DFT results

## Ba3F3N [P21/m]
r²SCAN results
G-modulus: 20.6 GPa
Young's modulus: 54.0 GPa
Poisson's ratio: 0.31
density: 5.02 g/cm3
inverse volume compressibility: 46.4 GPa
universal elastic anisotropy index: 0.44

## F7K2W [C2/c]
r2SCAN+U results
absolute difference between majority- and minority-spin VBM energies: 2.99 eV
energy separation between the spin-up and spin-down conduction band minima: 0.63 eV